First-principles data

With r2SCAN+rVV10, we obtain for V3As2Se3 (P-1) a cell volume per atom of 18.4 Å³/atom.